DFT results

compound & space group & case & theory & static permittivity \\
\hline
monoclinic Na2Ga2O2SSe & Pm, No. 6 & -2% biaxial strain in the (001) plane & r2SCAN & 6.8 \\
rhombohedral LuGaF6 & R-3, No. 148 & - & PBEsol & 6.3 \\